Computed values

V3Cr2 (I4/mmm), (001) surface, 14.5 Å film by DFT (r2SCAN) -> surface energy γ 2.77 J/m2